Calculated properties

crystal & symmetry & system & functional & remark & isotropic hyperfine coupling constant of ¹⁷⁷Hf [MHz] & ¹⁷⁷Hf anisotropic hyperfine parameter b (A∥ = a + 2b) [MHz] \\
\hline
monoclinic HfO₂ & P2₁/c, monoclinic & N(O)–Sr(Hf) complex, charge +2, spin 1/2, on the O site with 3 Hf at a mean 2.08 Å, about C1 symmetry, nucleus: Hf with 7 O at 2.02 to 2.24 Å and 1 N at 2.56 Å, 2.56 Å from the atom with the most spin & hybrid DFT (HSE06) & the isotropic part lacks core polarization & 13.7 & 0.92 \\